DFT results

rhombohedral Tm6SbO12 (R-3, #148); r2SCAN; ΔEf -3.49 eV atom⁻¹
Sc8Cu2Zn (C2/m); r2SCAN; ΔEf -0.10 eV atom⁻¹